First-principles data

Task: estimate the mBJ result for ZnAs2 (Pna21).
Answer: hole mass (harmonic mean over directions) 0.558 m_e and median energy of the optical transitions 4.324 eV
When ZnAs2 (monoclinic, P21/c) is measured, the hole mass is 2.45 m_e.